Calculated properties

SnGe₂SiO₈ (C2/m, No. 12) by r²SCAN → conduction-band effective mass 0.28 mₑ
InSc₅N₆ (Cm, No. 8) by GGA-PBEsol → conduction-band effective mass 0.52 mₑ
InF, sheet by GLLB-SC → conduction-band effective mass 0.48 mₑ
SiO₂ (Ima2, No. 46) by GGA-PBEsol → conduction-band effective mass 0.61 mₑ; vs measured: SiO2 (amorphous): electron mass 0.5 m_e (film, tunnelling effective mass, thermally grown thin oxide, Fowler-Nordheim tunnelling)
GeSi2 (I-4m2), +2% uniaxial strain along [001] by GGA-PBEsol → conduction-band effective mass 0.27 mₑ
CsAlO₂ (Fd3̄m, No. 227) by GLLB-SC → conduction-band effective mass 0.38 mₑ
LiBS₂ (P3m1, No. 156) by r²SCAN (remark: doubtful: the k-points may have missed a band edge, or a crossing of bands) → conduction-band effective mass 0.40 mₑ
Ga₂TeSe (P6₃mc, No. 186) by PBEsol+D3(BJ) (remark: doubtful: the gap is so narrow that the bands may be inverted) → conduction-band effective mass 0.07 mₑ
YCd₂InO₅ (P6₃/mmc, No. 194) by GGA-PBEsol → conduction-band effective mass 0.21 mₑ
GeSn₂S₃Se₃ (Cm, No. 8) by rev-vdW-DF2 → conduction-band effective mass 0.32 mₑ
SnGeO2 (P4mm) by rev-vdW-DF2 → conduction-band effective mass 0.28 mₑ
Tl₃AsS₃ (R3m, No. 160), biaxially strained by +2% in the (112̄0) plane by DFT-LDA → conduction-band effective mass 0.33 mₑ
Cd₃Zn₃STe₅ (Cm, No. 8), biaxially strained by -1% in the (001) plane by GLLB-SC → conduction-band effective mass 0.12 mₑ
MgZn₂Se₃ (Imm2, No. 44), uniaxial strain ∥ [001]: +1.5% by RPBE → conduction-band effective mass 0.13 mₑ
In₅Ga₃Te₃Se₅ (Cm, No. 8), uniaxial strain ∥ [010]: -2% by PBE+D3(BJ) (remark: doubtful: the gap is so narrow that the bands may be inverted) → conduction-band effective mass 0.07 mₑ
Hf₂ZrSiO₈ (I4̄m2, No. 119) by r²SCAN → conduction-band effective mass 0.62 mₑ
hexagonal CsMgCl₃ (P6₃/mmc, No. 194), uniaxially strained by +1.5% along [0001], zero transverse strain by DFT-LDA → conduction-band effective mass 0.34 mₑ
RbBe2BO3F2 (R32), on the lattice of KBe2BO3F2 by GGA-PBEsol → conduction-band effective mass 0.54 mₑ
SnMgO2, sheet, -1% biaxial strain in its plane by GLLB-SC → conduction-band effective mass 0.70 mₑ
InGaAl₂P₄ (Cm, No. 8) by DFT-LDA → conduction-band effective mass 0.33 mₑ
SnO₂ (C2, No. 5), biaxially strained by -1% in the (001) plane by GGA-PBEsol → conduction-band effective mass 0.57 mₑ; vs measured: unstrained SnO2 (rutile, P42/mnm): electron mass 0.24 m_e
HfZrSn₂S₈ (C2/m, No. 12), uniaxial strain ∥ [010]: +0.5% by GGA-PBE → conduction-band effective mass 0.19 mₑ
LaYO3 (Cm), +1% biaxial strain in the (001) plane by DFT-LDA (remark: doubtful: the differences between the cells may be largely numerical noise or rounding) → conduction-band effective mass 1.08 mₑ
Cs₂HfCl₃I₃ (R3m, No. 160) by GGA-PBEsol (remark: doubtful) → conduction-band effective mass 1.44 mₑ
YScAlN3 (C2/m), at 6 GPa by SCAN → conduction-band effective mass 0.32 mₑ
γ-HMnO2 (P21/c) by r²SCAN → conduction-band effective mass 1.56 mₑ
Ta₃SbO₁₀ (P4mm, No. 99) by GGA-PBEsol → conduction-band effective mass 0.90 mₑ
CsPbI₃ (Pm3̄m, No. 221), in the CsPbBr₃ lattice by GGA-PBE → conduction-band effective mass 0.11 mₑ
CaSrO4 (I422) by PBEsol+D3 → conduction-band effective mass 0.74 mₑ
Sc₃Zn₂InO₈ (Cm, No. 8), +1.5% biaxial strain parallel to (010), zero out-of-plane strain by GGA-PBE → conduction-band effective mass 0.32 mₑ
rock-salt NaBr (Fm3̄m, No. 225), biaxially strained by -2.4% in the (001) plane by GGA-PBEsol → conduction-band effective mass 0.30 mₑ
TiSiO₄ (Cmmm, No. 65) by r²SCAN → conduction-band effective mass 0.92 mₑ